| Crystal | System | Functional | Remark | ⁹¹Zr anisotropic hyperfine coupling constant b (A∥ = a + 2b) [MHz] |
|---|---|---|---|---|
| monoclinic ZrO2 | pair made of a Cl-for-O substitution and a Ca-for-Zr substitution, charge -2, spin 1/2, on the O site with 3 Zr at a mean 2.09 Å, about C1 symmetry, nucleus: Zr with 7 O at 2.07 to 2.29 Å, 3.11 Å from the atom with the most spin | PBEsol on HSE06 geometries | hardly checked against measurements for such a metal; the orbital term is left out, and may be large; the isotropic part lacks core polarization | -7.31 |